First-principles data

Q: What does DFT-PBE give for a sheet of NiSb2Te4 (+2% biaxial strain in its plane)?
A: The density of states within about 0.2 eV of the Fermi level is 0.916 states/eV per atom, the energy relative to the unstrained cell is 5.805 meV/atom and the mean in-plane stress, positive in tension is 1.874 N/m.